Calculated properties

When MgSn₂O₅ in Cmcm is calculated with r²SCAN, the stiffness coefficient c44 is 69.6 GPa, the stiffness coefficient c55 is 78.7 GPa and the stiffness coefficient c66 is 36.7 GPa.
When CsBaNpO₄ in I4mm is calculated with r²SCAN, the effective mass of holes in the a–b plane is 2.0 m_e.
When Rb₂SrZn₃F₁₂ in R-3m is calculated with r²SCAN, the V_zz at the Rb nucleus is -0.53 ×10²¹ V/m², the quadrupole asymmetry parameter for rubidium is 0.00, the magnitude of e²qQ/h at the Rb site is 1.71 MHz, the highest-frequency Rb NQR line is 0.857 MHz, the V_zz at the Sr nucleus is 8.38 ×10²¹ V/m² and the quadrupole asymmetry parameter for strontium is 0.00.
We ran r²SCAN on Cr₂VTe₄ in C2/m and found that its electron occupation of the 3d subshell per chromium atom is 4.8, its barycentre of the filled part of the Cr 3d band referenced to the Fermi energy is -2.40 eV, its electron occupation of the 3d subshell per vanadium atom is 3.9, its barycentre of the filled part of the V 3d band referenced to the Fermi energy is -1.49 eV, its electron occupation of the 5s subshell per tellurium atom is 1.8 and its barycentre of the filled part of the Te 5s band referenced to the Fermi energy is -11.54 eV.
We ran r²SCAN on Sc₂Mg₅In in Amm2 and found that its computed E_gap is 0.00 eV.
We ran HSE on MgAu₂ in I4/mmm and found that its computed E_gap is 0.00 eV.
When C₁₆H₁₉OP in Pc is calculated with r²SCAN+rVV10, the cell volume per atom is 9.1 Å³/atom.
We ran r²SCAN on Zr₃Bi₂Te in Cmcm and found that its nearest-neighbour Zr–Bi distance is 2.90 Å and its nearest-neighbour Zr–Te distance is 3.00 Å.